Simulation summary

Within rev-vdW-DF2, CH$_{3}$CCH/MoSi$_{2}$(10$\bar{1}$1) (hexagonal phase, Si termination) is found to have a shortest adsorbate-to-substrate C–Si bond distance of 1.87 Å, a shortest adsorbate-to-substrate C–Mo bond distance of 2.35 Å, a C–H bond length in the adsorbate of 1.10 Å and a longest C-C bond length in the adsorbate of 1.51 Å.

CH$_{2}$CO adsorbate on CoSi$_{2}$(111), Si-terminated was studied in rev-vdW-DF2, where its shortest adsorbate-to-substrate C–Si bond distance equals 2.01 Å, its shortest adsorbate-to-substrate C–Co bond distance equals 1.88 Å, its shortest adsorbate-to-substrate O–Si bond distance equals 1.80 Å, its C–H bond length in the adsorbate equals 1.10 Å, its d_C–C of the adsorbed species equals 1.45 Å and its C–O bond length in the adsorbate equals 1.32 Å.

Within rev-vdW-DF2, Si-terminated Mo$_{3}$Si(110) with an adsorbed C atom is found to have a shortest adsorbate-to-substrate C–Si bond distance of 1.90 Å and a shortest adsorbate-to-substrate C–Mo bond distance of 2.03 Å.

SiH3CH2CHCH2 adsorbed on Si-terminated IrSi(011) (axes b < a < c) was studied in rev-vdW-DF2 (remark: a pose with a barely broken bond is lower; some starts fell apart, so it may be short-lived), where its shortest adsorbate-to-substrate C–Si bond distance equals 1.89 Å, its shortest adsorbate-to-substrate C–Ir bond distance equals 2.21 Å, its longest C-C bond length in the adsorbate equals 1.54 Å, its C–Si bond length in the adsorbate equals 1.90 Å and its longest Si-H bond length in the adsorbate equals 1.50 Å.

CH$_{3}$N(CH$_{2}$)CH$_{2}$CH$_{2}$N(CH$_{3}$)CH$_{3}$ on Ni/Si-terminated NiSi(111) was studied in rev-vdW-DF2, where its shortest adsorbate-to-substrate C–Si bond distance equals 1.97 Å, its shortest adsorbate-to-substrate N–Si bond distance equals 2.13 Å, its longest C-N bond length in the adsorbate equals 1.51 Å and its d_C–C of the adsorbed species equals 1.53 Å.

Within rev-vdW-DF2, SiCl$_{3}$CH$_{2}$CHCH$_{2}$ on MnP-type RhSi(011), Si-terminated, in the b < a < c axis setting is found to have a shortest adsorbate-to-substrate C–Si bond distance of 1.95 Å, a longest C-C bond length in the adsorbate of 1.57 Å, a C–Si bond length in the adsorbate of 1.86 Å and a Si–Cl bond length in the adsorbate of 2.06 Å.

Within rev-vdW-DF2, CH$_{3}$C on Si-terminated C54-TiSi$_{2}$(111) is found to have a shortest adsorbate-to-substrate C–Si bond distance of 1.89 Å, a shortest adsorbate-to-substrate C–Ti bond distance of 2.23 Å, a d_C–C of the adsorbed species of 1.55 Å and a C–H bond length in the adsorbate of 1.10 Å.

the CHC adsorbate on the Co/Si-terminated CoSi(100) slab with a pre-existing Si adlayer of 15.4 atoms nm⁻² (supercell area of 1.17 nm²) was studied in rev-vdW-DF2 (remark: the surface itself rearranges), where its shortest adsorbate-to-substrate C–Si bond distance equals 1.82 Å, its shortest adsorbate-to-substrate C–Co bond distance equals 2.29 Å, its d_C–C of the adsorbed species equals 1.52 Å and its C–H bond length in the adsorbate equals 1.10 Å.

Within rev-vdW-DF2, Cp adsorbed on Si-terminated PtSi(011) (axes b < a < c) is found to have a shortest adsorbate-to-substrate C–Si bond distance of 1.94 Å, a shortest adsorbate-to-substrate C–Pt bond distance of 2.28 Å and a longest C-C bond length in the adsorbate of 1.54 Å.

Within rev-vdW-DF2, CH$_{3}$ adsorbate on NbSi$_{2}$(10$\bar{1}$2), Si-terminated is found to have a shortest adsorbate-to-substrate C–Si bond distance of 1.92 Å, a shortest adsorbate-to-substrate C–Nb bond distance of 2.67 Å, a shortest adsorbate-to-substrate H–Nb bond distance of 2.18 Å and a longest C-H bond length in the adsorbate of 1.13 Å.

the Si-terminated TiSi(210) slab with CCHCHCHCHC adsorbed (bulk axes b < c < a) was studied in rev-vdW-DF2, where its shortest adsorbate-to-substrate C–Si bond distance equals 1.88 Å, its shortest adsorbate-to-substrate C–Ti bond distance equals 2.01 Å and its longest C-C bond length in the adsorbate equals 1.44 Å.

CH2CHNCH2 adsorbed on Si-terminated NiSi2(111) was studied in rev-vdW-DF2, where its shortest adsorbate-to-substrate C–Si bond distance equals 1.95 Å, its longest C-H bond length in the adsorbate equals 1.11 Å, its d_C–C of the adsorbed species equals 1.48 Å and its longest C-N bond length in the adsorbate equals 1.43 Å.

the cyclic fragment cyclo[CH$_{2}$CH$_{2}$CH$_{2}$CH$_{2}$CHCH] adsorbed on Si-terminated WSi$_{2}$(112) in its tetragonal form was studied in rev-vdW-DF2, where its shortest adsorbate-to-substrate C–Si bond distance equals 1.91 Å and its longest C-C bond length in the adsorbate equals 1.54 Å.

CH3CH adsorbed on Si-terminated TaSi2(10-12) was studied in rev-vdW-DF2, where its shortest adsorbate-to-substrate C–Si bond distance equals 1.86 Å, its shortest adsorbate-to-substrate C–Ta bond distance equals 2.27 Å, its C–H bond length in the adsorbate equals 1.10 Å and its d_C–C of the adsorbed species equals 1.53 Å.

CH3NHCH adsorbed on Ni-terminated δ-Ni2Si(100) (axes b < a < c) was studied in rev-vdW-DF2, where its shortest adsorbate-to-substrate C–Si bond distance equals 1.88 Å, its shortest adsorbate-to-substrate C–Ni bond distance equals 1.99 Å, its shortest adsorbate-to-substrate N–Ni bond distance equals 2.03 Å, its C–H bond length in the adsorbate equals 1.10 Å, its longest C-N bond length in the adsorbate equals 1.47 Å and its N–H bond length in the adsorbate equals 1.03 Å.

Within rev-vdW-DF2, cyclo[CCCHCHCH] adsorbed on Si-terminated ZrSi2(021) (axes c < a < b) is found to have a shortest adsorbate-to-substrate C–Si bond distance of 1.91 Å, a shortest adsorbate-to-substrate C–Zr bond distance of 2.56 Å, a longest C-C bond length in the adsorbate of 1.50 Å and a C–H bond length in the adsorbate of 1.09 Å.